Zr2IrZn (Fm-3m, #225)
functional: GGA-PBEsol
magnetic moment: 0.0 μB per atom

CdI2 on Bi2Te3
functional: r2SCAN+rVV10 with HSE06 band edges
CBO (top layer relative to the bottom layer): 1.44 eV